* low-density amorphous InGaZnO4 (5.24 g/cm³), Zn atom (bonded to 4 O; 2.19 Å from the defect) at an O vacancy holding two H (charge +2; as one H on metal and a hydroxyl; the missing O was bonded to 2 In and 2 Zn; nearest metals In at 2.0 Å, In at 2.2 Å, Zn at 2.2 Å, Zn at 2.3 Å and Ga at 3.4 Å): HSE06 on r2SCAN geometries (remark: such values missed their lab check; a learned potential made the glass) nuclear quadrupole coupling constant C_Q of ⁶⁷Zn 36.2 MHz
* amorphous In-Ga-Zn-O (In:Ga:Zn = 1:1:2), Zn atom (bonded to 4 O at 1.92 to 2.09 Å), pristine, quenched model 3: r2SCAN (remark: such values missed their lab check; a learned potential made the glass) nuclear quadrupole coupling constant C_Q of ⁶⁷Zn 28.0 MHz, quadrupolar asymmetry parameter ηQ 0.21
* amorphous In-Ga-Zn oxide (In:Ga:Zn = 2:1:2), Zn atom (bonded to 5 O; 3.87 Å from the defect) at an O vacancy (charge 0; the missing O was bonded to 2 In and 2 Zn; nearest metals In at 2.0 Å, In at 2.2 Å, Zn at 2.6 Å, Zn at 3.1 Å and In at 3.7 Å): HSE06 on r2SCAN geometries (remark: such values missed their lab check; a learned potential made the glass; it may ionize in a larger cell) nuclear quadrupole coupling constant C_Q of ⁶⁷Zn 21.5 MHz
* amorphous In-Ga-Zn-O (In:Ga:Zn = 3:1:2), Zn atom (bonded to 4 O; 3.63 Å from the defect) at an O vacancy holding two H (charge +2; as one H on metal and a hydroxyl; the missing O was bonded to 2 In and 1 Ga; nearest metals In at 2.1 Å, In at 2.4 Å, Ga at 2.4 Å, Ga at 3.2 Å and Zn at 3.5 Å): LAK on r2SCAN geometries (remark: such values missed their lab check; a learned potential made the glass) nuclear quadrupole coupling constant C_Q of ⁶⁷Zn 24.9 MHz